* InAl2P2As (P3m1): GGA-PBEsol mean atomic volume 22.8 A^3/atom
* AgIr₃ (Pm3̄m): GGA-PBEsol (remark: doubtful: it includes the strain energy of another functional's geometry) enthalpy of mixing ΔH_mix with respect to pure Fm3̄m iridium and Fm3̄m silver 490.2 meV/atom
* α-V2O5 (Pmmn), (010) surface, 11.6 Å film: PW91 ionization potential 6.43 eV
* ordered Ta₀.₂₅Nb₀.₇₅S₂ (P3̄m1): rVV10 elastic stiffness coefficient c33 53.21 GPa, elastic stiffness coefficient c44 14.38 GPa, highest Γ-point phonon frequency of the simulation cell 370.8 cm-1, mixing enthalpy with respect to P3̄m1 TaS₂ and P3̄m1 NbS₂ -2.151 meV/atom, Voigt-Reuss-Hill Poisson ratio ν_VRH 0.237
* WTi₃Si₄ (Pmm2), Si_W⁰ center, 32-atom supercell, elemental reference states: PET-OMAD-S (machine-learned potential) defect formation energy 0.40 eV
* Ba2ZrRuO6 (P4/mmm), Cs substituting for Ba, 1 in 8: GGA-PBEsol (remark: doubtful) net spin magnetization integrated over the cell 3.412 μ_B
* NiSi2 (Fm-3m): r²SCAN (remark: doubtful: it includes the strain energy of another functional's geometry) formation energy from the elements -0.34 eV per atom [expt.: formation enthalpy -20.7 kcal/mol (CaF2 type)]
* Ag3Sn (R-3m): LDA computed bandgap energy 0.00 eV [expt.: Ag3Sn (Pmmn): band gap 0 eV (a metal, no gap)]